Relaxed structures from a DFT study of Al(CH3)3 adsorbed on Rh(100)

They can include metastable forms and reference structures, such as a clean host or a free molecule. Learned potentials proposed many of the starting structures, and made any amorphous part.

A slab (AlC3H9Rh80), relaxed in rev-vdW-DF2 with the first 48 atoms held:
93
Lattice="10.7803 0 0 0 10.7803 0 0 0 25" pbc="T T F"
Rh 0 0 6
Rh 2.695 0 6
Rh 5.39 0 6
Rh 8.085 0 6
Rh 0 2.695 6
Rh 2.695 2.695 6
Rh 5.39 2.695 6
Rh 8.085 2.695 6
Rh 0 5.39 6
Rh 2.695 5.39 6
Rh 5.39 5.39 6
Rh 8.085 5.39 6
Rh 0 8.085 6
Rh 2.695 8.085 6
Rh 5.39 8.085 6
Rh 8.085 8.085 6
Rh 1.347 1.347 7.906
Rh 4.043 1.347 7.906
Rh 6.738 1.347 7.906
Rh 9.433 1.347 7.906
Rh 1.347 4.043 7.906
Rh 4.043 4.043 7.906
Rh 6.738 4.043 7.906
Rh 9.433 4.043 7.906
Rh 1.347 6.738 7.906
Rh 4.043 6.738 7.906
Rh 6.738 6.738 7.906
Rh 9.433 6.738 7.906
Rh 1.347 9.433 7.906
Rh 4.043 9.433 7.906
Rh 6.738 9.433 7.906
Rh 9.433 9.433 7.906
Rh 0 0 9.811
Rh 2.695 0 9.811
Rh 5.39 0 9.811
Rh 8.085 0 9.811
Rh 0 2.695 9.811
Rh 2.695 2.695 9.811
Rh 5.39 2.695 9.811
Rh 8.085 2.695 9.811
Rh 0 5.39 9.811
Rh 2.695 5.39 9.811
Rh 5.39 5.39 9.811
Rh 8.085 5.39 9.811
Rh 0 8.085 9.811
Rh 2.695 8.085 9.811
Rh 5.39 8.085 9.811
Rh 8.085 8.085 9.811
Rh 1.355 1.337 11.736
Rh 4.041 1.34 11.739
Rh 9.439 1.349 11.723
Rh 6.751 1.361 11.707
Rh 1.344 4.035 11.721
Rh 4.044 4.048 11.725
Rh 6.74 4.049 11.723
Rh 9.429 4.039 11.717
Rh 1.339 6.729 11.71
Rh 6.727 6.745 11.736
Rh 9.425 6.734 11.721
Rh 6.73 9.431 11.739
Rh 9.438 9.434 11.725
Rh 4.044 6.758 11.766
Rh 1.368 9.434 11.767
Rh 4.039 9.429 11.784
Rh 5.419 0.029 13.539
Rh 8.087 0.006 13.544
Rh 2.693 2.716 13.537
Rh 5.396 2.697 13.544
Rh 2.686 5.373 13.537
Rh 10.768 5.378 13.541
Rh 8.106 8.083 13.537
Rh 10.763 8.076 13.537
Rh 10.756 0.007 13.551
Rh 8.085 2.695 13.552
Rh 10.778 2.696 13.551
Rh 5.397 5.366 13.551
Rh 8.086 5.388 13.551
Rh 2.665 0.053 13.705
Rh 2.621 8.011 13.678
Rh 5.444 8.056 13.706
Al 3.957 9.346 15.226
H 2.435 1.002 15.655
H 6.394 7.817 15.657
C 2.283 7.673 15.761
H 2.486 6.603 15.929
H 1.214 7.88 15.929
C 3.023 0.162 16.105
C 5.556 8.41 16.102
H 3.855 0.669 16.617
H 2.809 8.196 16.591
H 6.064 9.244 16.611
H 5.086 7.727 16.826
H 2.335 10.476 16.827

A slab (AlC3H9Rh80), relaxed in rev-vdW-DF2 with the first 48 atoms held:
93
Lattice="10.7803 0 0 0 10.7803 0 0 0 25" pbc="T T F"
Rh 0 0 6
Rh 2.695 0 6
Rh 5.39 0 6
Rh 8.085 0 6
Rh 0 2.695 6
Rh 2.695 2.695 6
Rh 5.39 2.695 6
Rh 8.085 2.695 6
Rh 0 5.39 6
Rh 2.695 5.39 6
Rh 5.39 5.39 6
Rh 8.085 5.39 6
Rh 0 8.085 6
Rh 2.695 8.085 6
Rh 5.39 8.085 6
Rh 8.085 8.085 6
Rh 1.347 1.347 7.906
Rh 4.043 1.347 7.906
Rh 6.738 1.347 7.906
Rh 9.433 1.347 7.906
Rh 1.347 4.043 7.906
Rh 4.043 4.043 7.906
Rh 6.738 4.043 7.906
Rh 9.433 4.043 7.906
Rh 1.347 6.738 7.906
Rh 4.043 6.738 7.906
Rh 6.738 6.738 7.906
Rh 9.433 6.738 7.906
Rh 1.347 9.433 7.906
Rh 4.043 9.433 7.906
Rh 6.738 9.433 7.906
Rh 9.433 9.433 7.906
Rh 0 0 9.811
Rh 2.695 0 9.811
Rh 5.39 0 9.811
Rh 8.085 0 9.811
Rh 0 2.695 9.811
Rh 2.695 2.695 9.811
Rh 5.39 2.695 9.811
Rh 8.085 2.695 9.811
Rh 0 5.39 9.811
Rh 2.695 5.39 9.811
Rh 5.39 5.39 9.811
Rh 8.085 5.39 9.811
Rh 0 8.085 9.811
Rh 2.695 8.085 9.811
Rh 5.39 8.085 9.811
Rh 8.085 8.085 9.811
Rh 6.728 1.344 11.744
Rh 9.437 1.35 11.725
Rh 1.355 4.032 11.732
Rh 4.04 4.033 11.744
Rh 9.44 4.045 11.724
Rh 6.752 4.057 11.704
Rh 1.344 6.732 11.719
Rh 4.045 6.742 11.725
Rh 6.74 6.745 11.724
Rh 9.43 6.735 11.717
Rh 1.345 9.43 11.711
Rh 6.727 9.44 11.732
Rh 9.427 9.429 11.719
Rh 1.366 1.349 11.768
Rh 4.037 1.342 11.788
Rh 4.044 9.452 11.768
Rh 8.09 2.705 13.545
Rh 2.693 5.414 13.537
Rh 5.401 5.395 13.545
Rh 10.776 5.394 13.549
Rh 2.685 8.061 13.534
Rh 8.089 8.081 13.549
Rh 10.772 8.077 13.543
Rh 8.109 10.778 13.537
Rh 10.756 10.77 13.534
Rh 5.425 2.73 13.554
Rh 10.759 2.702 13.551
Rh 8.085 5.39 13.551
Rh 5.397 8.064 13.551
Rh 2.653 2.789 13.732
Rh 2.595 10.681 13.698
Rh 5.484 10.738 13.732
Al 3.983 1.288 15.061
C 5.642 0.129 15.939
C 2.825 2.949 15.938
C 2.444 10.53 15.851
H 6.721 0.328 15.991
H 3.028 4.027 15.992
H 2.668 9.472 16.049
H 1.384 10.746 16.045
H 1.818 2.707 16.303
H 5.397 9.904 16.305
H 2.988 0.301 16.657
H 5.241 0.84 16.711
H 3.532 2.543 16.71
